Computed values

## trigonal MgCl₂ (0001)/cubic CdSe (110) junction
r2SCAN+rVV10 with HSE06 band edges results
valence-band offset (MgCl₂ minus CdSe): -2.84 eV
conduction-band offset (MgCl₂ minus CdSe): 2.77 eV

## cubic Na₂S (111)/antifluorite Be₂C (111) junction, fit 2
r2SCAN+rVV10 with HSE06 band edges results
valence-band offset (Na₂S minus Be₂C): -2.31 eV
conduction-band offset (Na₂S minus Be₂C): -0.632 eV

## cubic NaCl (100)/cubic ZnSe (100) junction
r2SCAN+rVV10 with HSE06 band edges results
valence-band offset (NaCl minus ZnSe): -3.04 eV
conduction-band offset (NaCl minus ZnSe): 1.31 eV

## orthorhombic AlInN₂ (010) [wurtzite (10-10)]/trigonal SiO₂ (101̄0) junction
r2SCAN+rVV10 with HSE06 band edges results
valence-band offset (AlInN₂ minus SiO₂): 2.41 eV
conduction-band offset (AlInN₂ minus SiO₂): -2.94 eV

## cubic SrF₂ (111)/rock-salt MgO (100) junction
r2SCAN+rVV10 with HSE06 band edges results
valence-band offset (SrF₂ minus MgO): -3.34 eV
conduction-band offset (SrF₂ minus MgO): -0.966 eV

## Fm-3m KF(100) on R-3m RbNdO2(10-14)
r2SCAN+rVV10 with HSE06 band edges results
remark: 4f levels left out
valence-band offset (KF minus RbNdO₂): -3.34 eV
conduction-band offset (KF minus RbNdO₂): 0.269 eV

## cubic CdF₂ (110)/tetragonal ZnF₂ (100) junction, fit 3
r2SCAN+rVV10 with HSE06 band edges results
valence-band offset (CdF₂ minus ZnF₂): -0.855 eV
conduction-band offset (CdF₂ minus ZnF₂): -1.78 eV

## tetragonal LaOBr (001)/cubic Cu₃NbSe₄ (100) junction
r2SCAN+rVV10 with HSE06 band edges results
valence-band offset (LaOBr minus Cu₃NbSe₄): -2.26 eV
conduction-band offset (LaOBr minus Cu₃NbSe₄): 0.621 eV